Simulation summary

IrCoPbO6 (P312), neutral F interstitial, 27-atom cell by PBEsol+DMFT -> largest local d moment surviving at long times in the paramagnet 0.051 μB, instantaneous d-shell moment (maximum over sites) 1.253 μB
Mn6Nb7 (R-3m) by PBEsol+DMFT -> largest local d moment surviving at long times in the paramagnet 1.299 μB, instantaneous d-shell moment (maximum over sites) 2.429 μB, m*/m_band 2.192
1T-TaS2, Cr substituting for Ta, 25% Cr by PBEsol+DMFT -> largest local d moment surviving at long times in the paramagnet 2.767 μB, instantaneous d-shell moment (maximum over sites) 3.078 μB
GaCrAg2F8(010) surface (Cmmm), 3.8 Å film by PBEsol+DMFT -> largest local d moment surviving at long times in the paramagnet 2.944 μB, instantaneous d-shell moment (maximum over sites) 3.025 μB